Simulation summary

1. unsupported (100) nanosheet comprising 6 cationic layers of antipolar Pbca-ZrO2, both surfaces with 2 × (2 F in place of one O) per 27 Å² cell each, indexed to a 10.1 Å × 5.3 Å × 5.1 Å cell: r2SCAN+rVV10 (remark: not checked against measurements) surface stress along the cell's 5.08 Å edge (positive if tensile) 1.22 N/m, surface stress perpendicular to the cell's 5.08 Å edge (positive if tensile) 2.06 N/m, magnitude of the shear surface stress along the cell's 5.08 Å edge 0.00 N/m